{"formula": "4H-SiC", "sg": "P63mc", "case": "Mg on C's site, 4H polytype, quasi-cubic (k) C site, charge +2, 2 unpaired electrons, Mg relaxed off the site", "xc": "PBEsol (partly with r2SCAN force constants) + T-matrix", "remark": "not checked against measurements; the defect's scattering is probably a little low; a weak resonance can come from the cell's size; leaves out scattering by the defect's spin or reorientation; from a small supercell, whose images affect the defect strongly", "frequency of resonant phonon scattering [THz]": 3.0}